formula; system; method; remark; result
Cl-doped Σ9 (221)[11̄0] symmetric tilt grain boundary in fcc Ir; substituted for Ir, areal solute concentration 2.25 atoms/nm²; LAK + Landauer transport; "the same calculation in r2SCAN missed its lab check on pure metals' clean boundaries; may not be converged"; "change in specific resistance relative to the clean grain boundary 0.078 fΩ m²; resistance–area product (RA) 0.752 fΩ m²; mean probability of electron backscattering at the interface 59.2 %; specific Landauer conductance (per unit area) 0.7866 ×10¹⁵ S/m²"
S at the Σ3(111)[11̄0] coherent twin boundary in fcc Cu; substituted for Cu, areal solute concentration 6.02 atoms/nm²; LAK + Landauer transport; "the same calculation in r2SCAN missed its lab check on pure metals' clean boundaries; the solute hardly binds there; the solute's site lies off the boundary plane; may not be converged"; "change in specific resistance relative to the clean grain boundary 0.611 fΩ m²; resistance–area product (RA) 0.636 fΩ m²; mean probability of electron backscattering at the interface 41.5 %; specific Landauer conductance (per unit area) 0.6527 ×10¹⁵ S/m²"
Si at the (112̄3)[11̄00] symmetric tilt grain boundary in hcp Ru; substituted for Ru, areal solute concentration 1.21 atoms/nm²; LAK + Landauer transport; "the same calculation in r2SCAN missed its lab check on pure metals' clean boundaries; may not be converged"; "change in specific resistance relative to the clean grain boundary 0.022 fΩ m²; resistance–area product (RA) 0.679 fΩ m²; mean probability of electron backscattering at the interface 54.3 %; specific Landauer conductance (per unit area) 0.7998 ×10¹⁵ S/m²"
interstitial C at the asymmetric 33.6° grain boundary (-2 -13 5)/(-3 -3 2) (Σ33) in bcc Mo; site ranked 64 of 76 from the most stable by a learned potential, 0.72 solute atoms per nm²; LAK + Landauer transport; the same calculation in r2SCAN missed its lab check on pure metals' clean boundaries; "change in specific resistance relative to the clean grain boundary 0.086 fΩ m²; resistance–area product (RA) 0.973 fΩ m²; mean probability of electron backscattering into the (2̄ 1̄3 5) grain for incidence from that grain 53.5 %; mean probability of electron backscattering into the (3̄ 3̄ 2) grain for incidence from that grain 53.0 %; specific Landauer conductance (per unit area) 0.5478 ×10¹⁵ S/m²"